Calculated properties

At the DFT-r2SCAN level, Ta2C (P-3m1) shows a ⟨q_Bader⟩ (C) of -2.00 e.